We ran r2SCAN+rVV10 on neutral interstitial lithium in PbGe$_2$Br$_6$ (R$\bar{3}$m, rhombohedral) (36 atoms per supercell, pure elements as reference) (remark: doubtful: the cells may differ in a second way, such as a distortion that only some of them made, so their differences needn't come from the stated change) and found that its defect formation energy is -0.63 eV.
When the CoCu$_2$Al$_3$ (11$\bar{2}$0) surface (P3m1, trigonal) (d$_{slab}$ = 6.8 Å) is calculated with vdW-DF-cx, the work function is 4.08 eV.
We ran Stillinger-Weber (force field) on Cd$_2$Hg$_4$Zn$_6$Te$_9$Se$_3$ (Fmm2, orthorhombic) and found that its bulk modulus is 52 GPa.
We ran r2SCAN on TiNb$_2$Si$_2$ (P4/mbm, tetragonal) and found that its lattice constant a is 6.667 Å, its lattice constant c is 3.494 Å, its density is 6.199 g/cm³, its mean distance to the nearest neighbour is 2.514 Å and its shortest distance between two atoms is 2.398 Å.
When Mg$_4$Cu$_2$AuGe (C2/m, monoclinic) is calculated with r2SCAN, the lattice constant a is 7.853 Å, the lattice constant b is 4.513 Å, the lattice constant c is 7.898 Å, the density is 6.223 g/cm³, the mean distance to the nearest neighbour is 2.736 Å and the mean distance from Au to its 8 nearest neighbours is 2.761 Å.
When a two-dimensional crystal of ordered MgBr$_{0.5}$I$_{1.5}$ (Pm, monoclinic) (N = 2 layers) is calculated with HSE06+D3, the calculated band gap is 4.60 eV.
When a (100)-oriented slab of BaIn$_3$Bi (approx. thickness 7 Å, Ga instead of the outermost In) is calculated with r2SCAN, the work function is 3.20 eV.
We ran HSE06 on hafnium on the calcium site (next to 6 Ba and 6 Ca) in Ba$_2$Ca$_7$ (P$\bar{3}$1m, trigonal) (14.3% Hf substitution) and found that its density of states within about 0.4 eV of the Fermi level is 1.124 states/eV per atom.
When the (100) surface of Rb2PBr5 (I4mm) (7.7 Å film) is calculated with HSE06, the ionization energy is 6.41 eV.
When W$_2$TiSi$_2$C$_5$ (P3m1, trigonal) is calculated with HSE06, the density of states within about 0.4 eV of the Fermi level is 0.312 states/eV per atom.
We ran r2SCAN on scandium on the cadmium site in stannite-type Cu$_2$CdGeTe$_4$ (1/4 substitution) and found that its lattice constant a is 6.194 Å, its lattice constant c is 12.04 Å, its mean distance from the doped site to its 4 nearest neighbours is 2.808 Å and its change in volume per atom is 0.723 %.
We ran PBEsol on Cs$_3$TcO$_4$ (I$\bar{4}$2m, tetragonal) and found that its energy of formation is -1.62 eV/atom.